DFT results

Calculations on Hf substituting for one Nb atom at a depth of 1.2 Å in Si-terminated NbSi2(10-12) with BEEF-vdW on rescaled rev-vdW-DF2 geometries (remark: the same calculation in rev-vdW-DF2 missed its lab check on pure metals) yield a Hf-for-Nb substitution energy vs. solid hafnium and niobium of 0.00 eV and an energy change on moving the impurity to this site from an equivalent site 4.1 Å below the surface of -0.32 eV.
Calculations on gaseous GeOF (name: fluorooxogermanium) with ωB97X-D3(BJ) yield a zero-point energy of 0.099 eV.
Calculations on CHCCCH2CHCO(a) → CHCCCH2CHC(a) + O(a) on the Rh(211) facet with harmonic transition-state theory on rev-vdW-DF2 (remark: this method missed its lab check on barriers) yield a log10(k_1/s⁻¹), forward step, T = 200 °C of 2.3, a log10(k_1/s⁻¹), forward step, T = 300 °C of 4.0, a log10(k_1/s⁻¹), forward step, T = 400 °C of 5.1 and a log10 k_b (s⁻¹ per site, unit coverages) at 300 °C of 0.7.
With r2SCAN on r2SCAN+rVV10 geometries, we obtain for a Cl atom (in Cl4W; bonded to W, and to Ru of the surface; one of 3 alike) of the adsorbed product of the step WCl5 → WCl4* + Cl* on adsorbate-free Ru(0001) (coverage 0.99 per nm²) (remark: the product may have lower forms) a Bader charge on Cl in the ground state of -0.51 e, an atoms-in-molecules (AIM) charge on Cl with the core vacancy present and its charge counted of -0.02 e, a ΔN_Bader of the adsorbate (core-hole state minus ground state, overestimates charge transfer) of 0.75 and an initial-state Cl 2p3/2 CLS range over like atoms (max − min) of 0.36 eV.
With CCSD(T)//ωB97X-D3(BJ), we obtain for the gas-phase dissociative electron attachment e⁻ + AlCpMe2 → AlMe2 + Cp⁻ (remark: not checked against measurements) a thermodynamic threshold (T = 0 K) of 1.61 eV.
With RPBE//r2SCAN+rVV10, we obtain for the etch step *MoCl + *Cl → MoCl2(g) (the Mo is an adatom, and takes Cl from the terrace) on Mo(110) with 0.9×10¹⁴ cm⁻² Cl adsorbed on the terrace (1.12 nm² cell) (remark: not checked against measurements; the open-shell product is less sure) a desorption energy of the gas-phase product from its most stable adsorbed configuration found of 4.55 eV.
Calculations on the Na interstitial at the (11-20) prismatic stacking fault in GaN (gallium mononitride) (space group P6_3mc, no. 186) (with a shift of 1/2[1-101], charge +1) with DFT-r2SCAN (remark: not checked against measurements) yield an E_seg at the most favorable fault site, negative for attraction to the fault of -2.578 eV.
With B2GP-PLYP-D3(BJ)//ωB97X-D3(BJ), we obtain for gaseous MoF (name: molybdenum monofluoride) (remark: not checked against measurements) a vertical ionisation energy (VIE) of 7.95 eV, an adiabatic ionisation energy of 7.90 eV and an EA_vert of 0.78 eV.
Calculations on gaseous GeCl3(Me-amd) (name: trichloro(N,N'-dimethylacetamidinato)germane) with ωB97M-V//ωB97X-D3(BJ) yield a Cl 3p AO contribution to the excess-electron MO (optimized anion) of 42 %, a Ge 4s AO contribution to the excess-electron MO (optimized anion) of 29 %, a Ge 4p AO contribution to the excess-electron MO (optimized anion) of 16 %, a N 2p AO contribution to the excess-electron MO (optimized anion) of 6 % and an RMS orbital radius of the additional electron in the relaxed negative ion of 2.3 Å.
With rev-vdW-DF2, we obtain for the reaction 1/2 [RhCl(CO)2]2(g) + 1/2 [AlCl3]2(g) + 2 H2(g) → RhAl(s) + 2 CO(g) + 4 HCl(g) (remark: this method missed its lab check, putting depositions too far uphill) an electronic contribution to the reaction energy of 3.09 eV, a Δ_rG at 200 °C, p_i = 1 bar for every gas of 0.92 eV, a Δ_rG at 300 °C, p_i = 1 bar for every gas of 0.50 eV and a Δ_rG at 400 °C, p_i = 1 bar for every gas of 0.08 eV.
Calculations on a Si atom (in SiH2; bonded to 2 H, and to 2 Si of the surface) of reacted SiH2 (inserted into a surface Si-Si bond) on H/Si(100)-(2×1) (1 ML, one H per dimer atom) (coverage 0.85 per nm²) with PBEsol ΔSCF on r2SCAN+rVV10 geometries (remark: not checked against measurements; other products may be lower) yield a ΔBE(Si 2p3/2) vs. gas-phase SiH2 (reference Si bonded to 2 H) of -3.93 eV.
With r2SCAN-D4//PBE0-D3(BJ), we obtain for the gas-phase reaction BiH2(NEt2) → BiH + HNEt2 (remark: not checked against measurements; the products need a change of spin) a one-step activation enthalpy at 298 K of 118.4 kJ/mol.
Calculations on the reaction W(CO)6 → W(CO)5* + CO at a full inhibitor layer of (dimethylamino)trimethylsilane (bound by SiMe3(NMe2) + H* → SiC3H9* + C2H7N; 2.8 per nm²), less one molecule per cell, on amorphous SiO2 film surface with an areal OH density of 4.1/nm² (1.45 nm² cell) with rev-vdW-DF2//r2SCAN+rVV10 (remark: not checked against measurements; one patch of a glass that a learned potential made; the slab has a lower form) yield an apparent activation energy relative to the separated reactants of 1.20 eV, an energy barrier with respect to the adsorbed state of 1.71 eV, a shift of the transition-state energy by the inhibitor, inhibited less uninhibited surface, each at its best site of 0.49 eV, a ΔE_r for forming the adsorbed products from the non-interacting reactants of 0.88 eV and an overall reaction energy, separated reactants to separated products of 1.02 eV.
With rev-vdW-DF2//r2SCAN+rVV10, we obtain for atomic O on unsupported 1L WS2 (coverage 0.72 per nm²) (remark: not checked against measurements) an E_slab+ads − E_slab − E_ads,free of -3.49 eV and an adsorption energy E_ads, with ½ E(O2) as the adsorbate reference of -0.41 eV.
With DFT-r2SCAN, we obtain for Si-terminated fluorite CoSi2(111) under a thin melt-quenched SiC layer (layer of 44 atoms per nm², mean of 2 samples, cut with its top layer 0.77 Å above the next (Co) layer, 147 Å² surface cell) (remark: not checked against measurements; a learned potential made the layer) a fraction of reflected electrons with conserved in-plane wavevector of 0.28 and a R_inter (fraction of electrons reflected into another band) of 0.51.
Calculations on the C_i-H_i complex in 4H-carborundum (4H polytype, charge 0, spin 1/2, about Cs symmetry, nucleus: Si with 4 C at 1.77 to 1.89 Å, 1.77 Å from the atom with the most spin) with DFT-HSE06 (remark: the isotropic part lacks core polarization) yield a ²⁹Si A-tensor principal component of least magnitude of 30.4 MHz, a ²⁹Si hyperfine parameter A_2 (principal values ordered by magnitude) of 30.7 MHz and a ²⁹Si principal hyperfine coupling constant of largest magnitude of 33.0 MHz.